Q: What does r2SCAN (VASP) give for the Te-on-Si substitutional defect at the (0001)-plane I3 (T2) SF in Si (space group P6$_{3}$/mmc) (in the q = 0 charge state) (remark: not checked against measurements)?
A: The segregation energy at the site closest to the fault plane (negative = bound) is 0.062 eV, the E$_{seg}$ at the most stable site near the fault, negative for binding is -0.031 eV and the change in fault energy per 1% of sites, estimated for a dilute random solid solution is 1.7 mJ/m².

Q: What does r²SCAN give for Pb solute atom at an Rh lattice site, coherent TB on (111), in Rh (space group Fm-3m) (remark: not checked against measurements)?
A: The segregation energy at the site closest to the fault plane (negative = bound) is -0.038 eV and the E$_{seg}$ at the most stable site near the fault, negative for binding is -0.043 eV.